First-principles data

- gas-phase dissociative ionization e⁻ + WOCl4(NCMe) → WOCl3(NCMe)⁺ + Cl + 2 e⁻, NCMe: acetonitrile: ωB97M-V//ωB97X-D3(BJ) (remark: not checked against measurements) minimum energy thermochemically required for the reaction at 0 K 10.04 eV
- the gas-phase dissociative electron attachment e⁻ + SiMe(OEt) → SiMe⁻ + OEt: ωB97M-V//ωB97X-D3(BJ) (remark: not checked against measurements; a structure keeps a stray imaginary mode) minimum energy thermochemically required for the reaction at 0 K 4.01 eV
- gas-phase ion-pair formation e⁻ + SiCl2(NMe3) → SiCl2⁻ + NMe3⁺ + e⁻: B2GP-PLYP-D3(BJ)//ωB97X-D3(BJ) (remark: not checked against measurements) minimum energy thermochemically required for the reaction at 0 K 7.75 eV
- the gas-phase dissociative electron attachment e⁻ + CMe2 → CMe + CH3⁻: PBE0-D3(BJ)//ωB97X-D3(BJ) (remark: not checked against measurements; a ground state's spin is unsure) minimum energy thermochemically required for the reaction at 0 K 3.57 eV
- the gas-phase dissociative electron attachment e⁻ + AlH2(hmds) → AlH(hmds) + H⁻, hmds: bis(trimethylsilyl)amido: B2GP-PLYP-D3(BJ)//ωB97X-D3(BJ) (remark: not checked against measurements) minimum energy thermochemically required for the reaction at 0 K 3.02 eV
- the gas-phase dissociative electron attachment e⁻ + Ir(MeCp)(CO)2 → Ir(MeCp)(CO)⁻ + CO: ωB97M-V//ωB97X-D3(BJ) (remark: not checked against measurements) minimum energy thermochemically required for the reaction at 0 K 1.32 eV
- gas-phase dissociative electron attachment e⁻ + BH2(NHMe) → BH2 + NHMe⁻: PBE0-D3(BJ)//ωB97X-D3(BJ) (remark: not checked against measurements) minimum energy thermochemically required for the reaction at 0 K 5.47 eV
- Mo⁻ + OH channel in DEA to Mo(OH) in the gas phase: ωB97M-V//ωB97X-D3(BJ) (remark: not checked against measurements) minimum energy thermochemically required for the reaction at 0 K 3.00 eV
- gas-phase dissociative ionization e⁻ + SiMe(OH)3 → Si(OH)3 + CH3⁺ + 2 e⁻: B2GP-PLYP-D3(BJ)//ωB97X-D3(BJ) (remark: not checked against measurements) minimum energy thermochemically required for the reaction at 0 K 13.83 eV
- the gas-phase dissociative electron attachment e⁻ + InMe3(NH3) → InMe2(NH3)⁻ (as loosely held pieces) + CH3: PBE0-D3(BJ)//ωB97X-D3(BJ) (remark: not checked against measurements) minimum energy thermochemically required for the reaction at 0 K 1.86 eV
- the gas-phase dissociative electron attachment e⁻ + TeH(tBu) → Te(tBu) + H⁻: PBE0-D3(BJ)//ωB97X-D3(BJ) (remark: not checked against measurements) minimum energy thermochemically required for the reaction at 0 K 2.08 eV
- the gas-phase ion-pair formation e⁻ + MoMeCl3 → MoMeCl2⁺ + Cl⁻ + e⁻: PBE0-D3(BJ)//ωB97X-D3(BJ) (remark: not checked against measurements) minimum energy thermochemically required for the reaction at 0 K 8.60 eV
- gas-phase dissociative ionization e⁻ + SnMe3(tBu) → SnMe3 + tBu⁺ + 2 e⁻: ωB97M-V//ωB97X-D3(BJ) (remark: not checked against measurements) minimum energy thermochemically required for the reaction at 0 K 9.21 eV
- process AlOF(g) + e⁻ → AlO(g) + F⁺(g) + 2e⁻: CCSD(T)//ωB97X-D3(BJ) (remark: not checked against measurements) minimum energy thermochemically required for the reaction at 0 K 23.32 eV
- gas-phase dissociative electron attachment e⁻ + SiF3(OSiMe3) → SiF3 + OSiMe3⁻: PBE0-D3(BJ)//ωB97X-D3(BJ) (remark: not checked against measurements) minimum energy thermochemically required for the reaction at 0 K 3.27 eV
- the gas-phase dissociative ionization e⁻ + GeMe3(vinyl) → GeMe2(vinyl) + CH3⁺ + 2 e⁻: CCSD(T)//ωB97X-D3(BJ) (remark: not checked against measurements) minimum energy thermochemically required for the reaction at 0 K 13.23 eV
- the gas-phase dissociative ionization e⁻ + C4H2 → CHCC⁺ + CH + 2 e⁻, parent molecule: butadiyne: B2GP-PLYP-D3(BJ)//ωB97X-D3(BJ) (remark: this method's mean absolute error is over its lab check's limit) minimum energy thermochemically required for the reaction at 0 K 17.94 eV
- the gas-phase dissociative ionization e⁻ + Sc(vinyl)Cl2 → ScCl2 + C2H3⁺ + 2 e⁻: CCSD(T)//ωB97X-D3(BJ) (remark: not checked against measurements) minimum energy thermochemically required for the reaction at 0 K 12.51 eV
- the gas-phase dissociative electron attachment e⁻ + SiH2(nBu) → SiH2⁻ + nBu: B2GP-PLYP-D3(BJ)//ωB97X-D3(BJ) (remark: not checked against measurements) minimum energy thermochemically required for the reaction at 0 K 1.62 eV
- In(NH3)⁺ + Cl + 2e⁻ channel in electron ionization of gaseous InCl(NH3): PBE0-D3(BJ)//ωB97X-D3(BJ) (remark: not checked against measurements) minimum energy thermochemically required for the reaction at 0 K 9.47 eV
- process InCl2(NH3)(g) + e⁻ → InCl(NH3)(g) + Cl⁺(g) + 2e⁻: B2GP-PLYP-D3(BJ)//ωB97X-D3(BJ) (remark: not checked against measurements) minimum energy thermochemically required for the reaction at 0 K 15.08 eV
- dissociative electron attachment to gas-phase ZrCl(NH2)3 yielding Cl⁻ and Zr(NH2)3: B2GP-PLYP-D3(BJ)//ωB97X-D3(BJ) (remark: not checked against measurements) minimum energy thermochemically required for the reaction at 0 K 1.76 eV
- the gas-phase dissociative electron attachment e⁻ + SiHMe(OEt) → SiH(OEt) + CH3⁻: CCSD(T)//ωB97X-D3(BJ) (remark: not checked against measurements) minimum energy thermochemically required for the reaction at 0 K 2.14 eV
- AlCl⁻ + PH3 channel of dissociative attachment to AlCl(PH3) in the gas phase: r²SCAN-D4//ωB97X-D3(BJ) (remark: not checked against measurements) minimum energy thermochemically required for the reaction at 0 K -0.19 eV
- gas-phase dissociative electron attachment e⁻ + MoCl2(PMe3)2 → MoCl2(PMe3)⁻ + PMe3: PBE0-D3(BJ)//ωB97X-D3(BJ) (remark: not checked against measurements; a ground state's spin is unsure) minimum energy thermochemically required for the reaction at 0 K 0.74 eV
- the gas-phase dissociative ionization e⁻ + WBr6 → WBr5⁺ + Br + 2 e⁻: r²SCAN-D4//ωB97X-D3(BJ) (remark: not checked against measurements) minimum energy thermochemically required for the reaction at 0 K 9.72 eV
- dissociative electron attachment to gas-phase SiCl(NH2)2 yielding Cl⁻ and Si(NH2)2: ωB97M-V//ωB97X-D3(BJ) (remark: not checked against measurements) minimum energy thermochemically required for the reaction at 0 K -0.95 eV
- the gas-phase dissociative ionization e⁻ + MoCl2(CO) → MoCl(CO) + Cl⁺ + 2 e⁻: r²SCAN-D4//ωB97X-D3(BJ) (remark: not checked against measurements; a ground state's spin is unsure) minimum energy thermochemically required for the reaction at 0 K 16.62 eV
- electron-impact ion-pair formation from gas-phase Si(CF3)Cl giving rearranged Si(CF3)⁺ and Cl⁻: ωB97M-V//ωB97X-D3(BJ) (remark: not checked against measurements) minimum energy thermochemically required for the reaction at 0 K 7.37 eV
- dissociative electron attachment to gas-phase AlH3(C2H4) yielding H⁻ and AlH2(C2H4): r²SCAN-D4//ωB97X-D3(BJ) (remark: not checked against measurements) minimum energy thermochemically required for the reaction at 0 K 1.93 eV
- gas-phase dissociative ionization e⁻ + YCl2(SMe) → YCl(SMe)⁺ + Cl + 2 e⁻: r²SCAN-D4//ωB97X-D3(BJ) (remark: not checked against measurements) minimum energy thermochemically required for the reaction at 0 K 11.41 eV
- TaF5⁻ + NH3 channel of dissociative attachment to TaF5(NH3) in the gas phase: r²SCAN-D4//ωB97X-D3(BJ) (remark: not checked against measurements) minimum energy thermochemically required for the reaction at 0 K 0.26 eV